Computed values

ωB97M-V//ωB97X-D3(BJ) predicts that the electron-attachment-induced fragmentation of vapor-phase (CF3)2CHOH into CF3CH(CF2)OH⁻ and neutral F (parent molecule: hexafluoroisopropanol) (remark: not checked against measurements) has a thermochemical threshold energy at 0 K of 3.62 eV.